Relaxed structures from a DFT study of N on As's site at the Ga core of the perfect 60° dislocation in GaAs (F-43m)

They can include metastable forms and reference structures, such as a clean host or a free molecule. Learned potentials proposed many of the starting structures, and made any amorphous part.

The defect in the dipole's cell (As287Ga288N, charge +2), relaxed in r2SCAN:
576
Lattice="18.9511 -19.7375 -0.8986 22.6495 19.7375 0.508 0 0 16.0337" pbc="T T T"
As 24.838 -0.43 -0.223
As 23.017 -3.706 0.01
Ga 18.338 -2.877 -0.01
Ga 25.328 -2.868 0.015
Ga 23.184 -6.171 0.138
As 16.096 -3.754 0.077
As 20.622 -16.863 0.208
Ga 16.028 -16.036 0.224
Ga 23.008 -16.028 0.205
As 23.183 -13.561 0.235
Ga 25.55 -12.764 0.25
As 25.607 -10.272 0.229
Ga 20.924 -9.456 0.218
As 20.874 -6.993 0.159
As 27.963 -6.912 0.205
Ga 16.269 -6.197 0.217
As 30.344 -3.418 0.19
As 16.254 -13.59 0.325
Ga 18.563 -12.749 0.26
As 18.616 -10.291 0.265
Ga 27.955 -9.434 0.269
Ga 30.307 -5.98 0.273
Ga 14.067 -9.494 0.381
As 14.013 -7.069 0.384
Ga 11.648 -3.017 0.406
As 11.139 -0.644 0.379
As 11.783 -10.301 0.511
Ga 32.872 -2.651 0.453
Ga 9.48 -6.37 0.619
As 7.168 -7.057 0.727
As 9.474 -3.988 0.749
As 40.426 -0.438 0.665
As 33.518 -0.192 0.701
Ga 35.931 0.449 0.706
Ga 32.288 3.831 0.679
As 36.335 2.882 0.787
Ga 5.177 -2.861 0.878
Ga 34.435 7.034 0.943
Ga 1.192 0.436 1.046
As 30.001 3.06 1.049
As 32.158 6.243 0.996
As 5.706 -0.443 1.072
Ga 8.128 0.334 1.066
As 8.815 2.745 1.138
Ga 27.568 7.073 1.233
Ga 29.821 10.272 1.164
Ga 11.355 3.456 1.267
As 11.313 6.006 1.25
Ga 13.65 6.928 1.327
As 13.657 9.451 1.275
As 27.526 9.493 1.257
Ga 16 10.282 1.349
Ga 25.337 13.586 1.339
Ga 25.456 3.742 1.42
As 18.406 6.157 1.41
As 25.318 6.187 1.353
Ga 20.714 6.982 1.405
As 20.671 9.445 1.377
Ga 22.976 10.28 1.35
As 23.032 12.738 1.38
As 16.064 12.776 1.353
Ga 18.427 13.561 1.396
As 25.51 16.038 1.422
As 14.447 -0.538 1.543
As 16.255 2.838 1.465
As 23.218 2.86 1.512
Ga 18.56 3.69 1.496
As 18.627 16.025 1.46
Ga 21 16.862 1.466
Ga 16.68 0.39 1.669
Ga 23.633 0.421 1.738
As 21.371 -0.436 1.753
As 28.279 -0.357 1.791
As 19.519 -3.713 2.017
Ga 21.8 -2.879 1.983
As 26.608 -3.656 2.063
Ga 14.932 -2.923 2.062
Ga 28.954 -2.769 2.126
Ga 30.292 0.878 2.078
As 17.131 -16.876 2.227
Ga 19.487 -16.027 2.205
Ga 22.029 -12.738 2.237
As 22.089 -10.271 2.226
Ga 24.421 -9.454 2.222
As 17.422 -7.013 2.223
As 24.39 -6.976 2.158
Ga 19.703 -6.17 2.154
Ga 26.719 -6.137 2.185
As 19.694 -13.569 2.258
Ga 15.169 -12.734 2.345
As 29.118 -10.313 2.292
Ga 17.483 -9.462 2.274
As 31.478 -6.874 2.306
As 15.199 -10.299 2.374
Ga 12.874 -6.274 2.405
Ga 33.848 -6.079 2.437
As 12.749 -3.86 2.39
Ga 10.642 -9.534 2.535
As 34.003 -3.574 2.478
As 10.616 -7.134 2.596
Ga 36.452 -2.852 2.565
As 36.98 -0.429 2.695
Ga 39.348 0.42 2.676
Ga 6.081 -6.214 2.754
Ga 8.466 -3.091 2.793
Ga 32.603 0.746 2.797
As 6.165 -3.783 2.861
As 33.155 3.106 2.865
Ga 35.447 3.776 2.869
As 35.532 6.202 2.935
As 2.268 -0.416 3.047
Ga 31.026 7.04 3.038
As 9.043 -0.723 3.094
Ga 4.644 0.432 3.075
As 5.191 2.861 3.107
Ga 7.643 3.622 3.136
Ga 28.838 3.874 3.101
As 30.982 9.457 3.119
As 7.755 6.114 3.16
As 28.735 6.28 3.202
Ga 10.136 6.894 3.233
As 12.667 2.709 3.311
As 24.116 9.455 3.348
Ga 12.489 10.328 3.258
Ga 26.399 10.301 3.276
As 26.432 12.738 3.329
Ga 13.15 0.241 3.427
As 26.648 2.913 3.405
Ga 14.99 3.641 3.427
As 14.878 6.127 3.356
As 21.886 6.16 3.415
Ga 17.206 6.973 3.401
Ga 24.167 7.005 3.361
As 17.179 9.453 3.362
Ga 19.51 10.266 3.381
As 19.574 12.733 3.399
Ga 21.904 13.564 3.394
Ga 24.437 16.888 3.44
As 19.771 2.861 3.528
Ga 22.049 3.703 3.501
As 22.103 16.023 3.463
As 17.903 -0.44 3.721
Ga 20.168 0.413 3.717
Ga 27.052 0.495 3.738
As 24.829 -0.431 3.787
As 23.018 -3.705 4.018
Ga 18.339 -2.875 3.999
Ga 25.329 -2.87 4.023
Ga 23.185 -6.171 4.147
As 16.097 -3.75 4.086
As 20.609 -16.858 4.208
Ga 22.999 -16.028 4.208
As 23.179 -13.561 4.242
As 25.604 -10.275 4.237
Ga 20.928 -9.454 4.228
As 20.876 -6.99 4.167
As 27.959 -6.919 4.214
Ga 16.272 -6.193 4.226
As 30.339 -3.432 4.201
Ga 16.101 -16.038 4.272
As 16.268 -13.584 4.335
Ga 25.547 -12.766 4.257
Ga 18.572 -12.743 4.271
As 18.623 -10.286 4.274
Ga 27.952 -9.439 4.278
Ga 30.301 -5.988 4.282
Ga 14.072 -9.484 4.392
As 14.015 -7.062 4.395
Ga 11.649 -3.021 4.413
As 11.14 -0.649 4.384
As 11.789 -10.296 4.519
Ga 32.875 -2.723 4.503
Ga 9.481 -6.376 4.625
As 7.174 -7.079 4.724
As 40.424 -0.432 4.673
Ga 35.915 0.442 4.708
As 9.475 -3.993 4.755
As 33.509 -0.306 4.761
Ga 5.176 -2.864 4.89
As 36.444 2.864 4.854
Ga 32.143 3.962 4.963
Ga 34.45 7.036 4.962
As 5.703 -0.444 5.084
Ga 8.124 0.334 5.075
Ga 1.189 0.44 5.055
As 8.811 2.745 5.147
As 29.918 3.087 5.127
As 32.138 6.345 5.057
Ga 27.582 7.052 5.232
Ga 29.834 10.244 5.152
Ga 11.353 3.456 5.275
As 11.312 6.007 5.258
Ga 13.65 6.929 5.335
As 13.656 9.453 5.283
As 27.536 9.475 5.255
Ga 25.337 13.586 5.348
Ga 25.483 3.737 5.41
As 18.407 6.159 5.42
As 25.327 6.181 5.357
Ga 20.716 6.983 5.415
As 20.672 9.446 5.386
Ga 15.997 10.291 5.351
Ga 22.978 10.279 5.36
As 23.032 12.738 5.39
As 16.057 12.788 5.352
Ga 18.423 13.564 5.403
As 25.509 16.039 5.433
As 16.258 2.84 5.476
As 23.237 2.86 5.512
Ga 18.563 3.692 5.508
As 18.62 16.028 5.466
Ga 20.994 16.867 5.472
As 14.45 -0.535 5.553
Ga 16.683 0.393 5.68
Ga 23.631 0.42 5.749
As 21.37 -0.435 5.763
As 28.281 -0.361 5.792
As 19.52 -3.712 6.026
Ga 21.801 -2.878 5.992
As 26.607 -3.658 6.073
Ga 14.933 -2.92 6.071
Ga 28.953 -2.774 6.135
Ga 30.282 0.89 6.082
Ga 19.515 -16.026 6.23
Ga 22.033 -12.736 6.248
As 22.092 -10.269 6.236
Ga 24.423 -9.454 6.231
As 17.423 -7.011 6.232
As 24.39 -6.977 6.168
Ga 19.704 -6.169 6.163
Ga 26.719 -6.138 6.194
As 17.179 -16.884 6.27
As 19.702 -13.566 6.271
As 29.116 -10.316 6.302
Ga 17.486 -9.46 6.282
As 31.476 -6.883 6.317
Ga 15.179 -12.732 6.353
As 15.202 -10.297 6.383
Ga 12.876 -6.268 6.415
As 12.75 -3.856 6.4
Ga 10.647 -9.529 6.546
Ga 33.852 -6.111 6.462
As 34.012 -3.625 6.516
As 10.619 -7.13 6.605
Ga 36.45 -2.861 6.579
As 36.97 -0.431 6.703
Ga 39.346 0.418 6.687
Ga 6.09 -6.235 6.758
Ga 8.467 -3.094 6.799
Ga 32.581 0.74 6.81
As 6.171 -3.797 6.865
Ga 35.449 3.789 6.875
As 33.158 3.098 6.985
As 35.539 6.209 6.954
As 9.045 -0.726 7.099
As 2.262 -0.412 7.057
Ga 4.639 0.435 7.084
As 5.178 2.864 7.115
Ga 7.635 3.622 7.144
Ga 31.006 7.1 7.091
Ga 28.785 3.891 7.161
As 7.751 6.113 7.169
As 28.729 6.297 7.227
Ga 10.134 6.892 7.242
As 30.975 9.501 7.151
As 12.667 2.71 7.318
Ga 12.485 10.324 7.267
Ga 26.409 10.293 7.277
As 26.436 12.73 7.332
Ga 13.149 0.242 7.434
As 26.617 2.908 7.434
Ga 14.989 3.643 7.434
As 14.878 6.129 7.364
As 21.893 6.159 7.423
Ga 17.204 6.979 7.407
Ga 24.176 6.999 7.369
As 24.124 9.45 7.354
As 17.175 9.461 7.369
Ga 19.508 10.269 7.388
As 19.571 12.736 7.407
Ga 21.901 13.568 7.401
Ga 24.432 16.89 7.448
As 19.785 2.863 7.535
Ga 22.069 3.702 7.508
As 22.097 16.028 7.47
As 17.907 -0.438 7.732
Ga 20.173 0.415 7.73
Ga 27.058 0.492 7.747
As 24.833 -0.433 7.796
As 23.018 -3.706 8.027
Ga 18.341 -2.873 8.008
Ga 25.328 -2.871 8.033
As 16.099 -3.749 8.095
As 20.609 -16.859 8.239
Ga 22.999 -16.028 8.228
As 25.604 -10.275 8.247
Ga 20.929 -9.454 8.237
As 20.876 -6.99 8.176
As 27.959 -6.919 8.223
Ga 16.273 -6.191 8.235
Ga 23.185 -6.171 8.156
As 30.339 -3.433 8.211
Ga 16.099 -16.039 8.288
As 16.27 -13.585 8.346
As 23.179 -13.561 8.254
Ga 25.546 -12.766 8.268
Ga 18.573 -12.744 8.282
As 18.623 -10.286 8.283
Ga 27.952 -9.439 8.287
Ga 30.301 -5.989 8.291
Ga 14.074 -9.483 8.401
As 14.016 -7.06 8.404
Ga 11.649 -3.018 8.422
As 11.139 -0.646 8.392
As 11.791 -10.294 8.53
Ga 32.875 -2.727 8.518
Ga 9.482 -6.373 8.635
As 7.175 -7.076 8.747
As 40.416 -0.432 8.689
Ga 35.91 0.442 8.717
As 9.475 -3.991 8.764
As 33.505 -0.306 8.772
Ga 5.178 -2.864 8.889
As 36.439 2.865 8.864
Ga 34.452 7.037 8.982
As 5.706 -0.445 9.086
Ga 8.127 0.333 9.081
Ga 1.185 0.44 9.067
Ga 32.141 3.966 9.066
As 32.139 6.35 9.081
As 8.812 2.745 9.152
As 29.914 3.094 9.158
Ga 29.835 10.248 9.192
Ga 11.353 3.457 9.282
As 11.312 6.007 9.267
Ga 13.649 6.929 9.344
Ga 27.578 7.069 9.25
As 13.656 9.452 9.293
As 27.534 9.488 9.271
Ga 25.488 3.736 9.448
As 18.407 6.16 9.424
As 25.329 6.181 9.373
Ga 20.717 6.983 9.42
As 20.673 9.446 9.391
Ga 15.998 10.287 9.369
Ga 22.979 10.279 9.363
As 23.033 12.737 9.393
As 16.058 12.78 9.379
Ga 18.423 13.563 9.414
Ga 25.339 13.583 9.351
As 25.51 16.037 9.435
As 16.258 2.84 9.481
As 23.242 2.862 9.534
Ga 18.564 3.692 9.51
As 18.618 16.027 9.481
Ga 20.992 16.867 9.485
As 14.448 -0.536 9.56
Ga 16.681 0.392 9.687
As 21.381 -0.433 9.776
As 28.289 -0.358 9.803
Ga 23.647 0.422 9.765
As 19.521 -3.711 10.035
Ga 21.803 -2.877 10.001
As 26.608 -3.656 10.082
Ga 14.933 -2.921 10.079
Ga 28.955 -2.769 10.145
Ga 30.293 0.891 10.098
As 22.089 -10.271 10.246
Ga 24.421 -9.454 10.241
As 17.424 -7.012 10.241
As 24.39 -6.976 10.177
Ga 19.704 -6.169 10.171
Ga 26.719 -6.136 10.203
As 17.131 -16.88 10.309
Ga 19.486 -16.028 10.254
As 19.694 -13.57 10.284
Ga 22.028 -12.738 10.259
As 29.118 -10.314 10.311
Ga 17.485 -9.462 10.291
As 31.477 -6.878 10.327
Ga 15.172 -12.735 10.361
As 15.201 -10.299 10.392
Ga 12.876 -6.27 10.424
As 12.749 -3.856 10.409
Ga 33.848 -6.093 10.482
As 34.002 -3.595 10.549
Ga 10.645 -9.528 10.555
As 10.617 -7.13 10.614
Ga 36.445 -2.854 10.592
As 36.956 -0.426 10.719
Ga 39.332 0.419 10.702
Ga 6.082 -6.215 10.766
Ga 8.466 -3.091 10.807
Ga 32.592 0.751 10.826
As 6.167 -3.783 10.873
Ga 35.436 3.775 10.887
As 35.535 6.202 10.969
As 9.046 -0.724 11.107
As 2.268 -0.417 11.062
Ga 4.645 0.432 11.089
As 5.191 2.861 11.123
As 33.149 3.105 11.094
Ga 31.026 7.053 11.137
Ga 7.643 3.622 11.152
Ga 28.825 3.915 11.194
As 7.755 6.113 11.178
As 28.728 6.314 11.244
As 30.985 9.468 11.181
As 12.667 2.71 11.325
Ga 10.136 6.894 11.251
Ga 12.487 10.326 11.276
Ga 26.4 10.3 11.29
As 26.433 12.737 11.342
Ga 13.148 0.243 11.442
Ga 14.99 3.642 11.441
As 14.879 6.128 11.372
As 21.888 6.16 11.43
Ga 17.207 6.973 11.415
Ga 24.169 7.004 11.377
As 17.18 9.452 11.379
As 24.117 9.454 11.362
Ga 19.511 10.266 11.395
As 19.575 12.732 11.414
Ga 21.905 13.563 11.407
As 19.774 2.861 11.541
As 26.656 2.918 11.467
Ga 22.053 3.703 11.514
As 22.103 16.022 11.476
Ga 24.438 16.886 11.454
As 17.903 -0.44 11.738
Ga 20.169 0.413 11.735
As 24.861 -0.422 11.815
Ga 27.095 0.502 11.776
As 23.021 -3.702 12.036
Ga 18.339 -2.876 12.016
Ga 25.332 -2.864 12.042
As 16.097 -3.751 12.104
As 20.623 -16.864 12.237
Ga 23.008 -16.028 12.23
Ga 20.924 -9.456 12.247
As 20.875 -6.992 12.185
As 27.961 -6.914 12.232
Ga 16.272 -6.194 12.244
Ga 23.185 -6.169 12.164
As 30.34 -3.422 12.224
Ga 16.024 -16.043 12.335
As 23.182 -13.561 12.261
Ga 18.562 -12.75 12.294
Ga 25.549 -12.765 12.276
As 18.617 -10.292 12.293
As 25.606 -10.273 12.255
Ga 27.954 -9.435 12.296
Ga 30.304 -5.981 12.3
As 16.252 -13.594 12.357
Ga 14.072 -9.486 12.41
As 14.015 -7.063 12.413
Ga 11.648 -3.016 12.431
As 11.138 -0.643 12.402
As 11.788 -10.288 12.54
Ga 9.48 -6.37 12.643
Ga 32.865 -2.673 12.558
As 7.169 -7.059 12.748
As 40.425 -0.439 12.689
Ga 35.882 0.45 12.727
As 9.474 -3.988 12.772
Ga 5.177 -2.861 12.902
As 33.464 -0.21 12.852
As 36.327 2.874 12.933
Ga 34.45 7.049 12.997
As 5.708 -0.443 13.096
Ga 8.13 0.334 13.09
Ga 1.192 0.435 13.071
As 32.167 6.288 13.135
As 8.815 2.745 13.162
As 29.968 3.15 13.202
Ga 29.823 10.27 13.185
Ga 11.355 3.456 13.291
Ga 32.266 3.879 13.318
As 11.313 6.006 13.275
Ga 27.569 7.072 13.267
As 13.657 9.451 13.301
As 27.528 9.492 13.28
Ga 25.462 3.741 13.444
As 18.406 6.157 13.434
As 25.319 6.186 13.38
Ga 13.65 6.928 13.352
Ga 20.714 6.983 13.429
As 20.672 9.445 13.401
Ga 16.001 10.282 13.374
Ga 22.977 10.279 13.374
As 23.033 12.737 13.403
As 16.064 12.774 13.382
Ga 18.427 13.56 13.421
Ga 25.337 13.585 13.362
As 25.51 16.038 13.446
As 16.256 2.839 13.49
As 23.223 2.859 13.534
Ga 18.561 3.69 13.52
As 18.626 16.024 13.484
Ga 21 16.861 13.489
As 14.447 -0.536 13.568
Ga 16.68 0.391 13.694
As 21.371 -0.438 13.779
As 28.357 -0.326 13.838
Ga 23.634 0.419 13.765
As 19.516 -3.719 14.043
Ga 21.798 -2.883 14.008
As 26.615 -3.641 14.09
Ga 14.932 -2.92 14.088
Ga 19.508 -16.027 14.246
Ga 24.425 -9.45 14.248
As 17.414 -7.029 14.249
As 24.394 -6.971 14.184
Ga 19.696 -6.179 14.18
Ga 26.724 -6.126 14.21
Ga 28.963 -2.755 14.159
Ga 30.32 0.991 14.221
As 17.167 -16.892 14.286
As 19.7 -13.569 14.288
Ga 22.033 -12.736 14.265
As 22.092 -10.269 14.253
As 29.118 -10.314 14.318
Ga 17.463 -9.484 14.3
As 31.478 -6.878 14.333
Ga 15.127 -12.79 14.37
As 15.174 -10.338 14.399
Ga 12.876 -6.266 14.432
As 12.749 -3.854 14.417
Ga 33.852 -6.105 14.48
As 34.024 -3.612 14.532
Ga 10.644 -9.521 14.564
As 10.617 -7.124 14.623
Ga 36.463 -2.854 14.594
As 36.97 -0.427 14.713
Ga 39.343 0.408 14.701
Ga 6.081 -6.215 14.777
Ga 8.466 -3.091 14.817
As 6.166 -3.783 14.883
Ga 32.663 1.143 14.884
Ga 35.053 3.678 14.908
N 33.127 3.131 14.974
As 35.472 6.12 14.97
As 9.046 -0.724 15.118
As 2.269 -0.417 15.071
Ga 4.645 0.433 15.099
As 5.192 2.862 15.132
Ga 31.012 7.121 15.112
Ga 7.644 3.622 15.161
Ga 28.76 3.909 15.185
As 7.756 6.114 15.186
As 30.97 9.516 15.172
As 12.667 2.71 15.335
As 28.727 6.316 15.252
Ga 10.137 6.894 15.259
Ga 12.488 10.326 15.284
Ga 26.399 10.302 15.301
As 14.878 6.127 15.381
As 21.885 6.159 15.439
Ga 17.206 6.973 15.425
Ga 24.165 7.005 15.387
As 17.179 9.452 15.388
As 24.116 9.455 15.372
Ga 19.51 10.266 15.405
As 19.575 12.732 15.423
As 26.431 12.738 15.352
Ga 21.905 13.564 15.417
Ga 13.148 0.242 15.452
As 26.603 2.912 15.458
Ga 14.989 3.641 15.45
Ga 22.051 3.703 15.523
As 22.103 16.022 15.486
Ga 24.437 16.886 15.464
As 19.772 2.86 15.551
As 17.902 -0.442 15.746
Ga 20.167 0.412 15.742
Ga 27.064 0.497 15.763
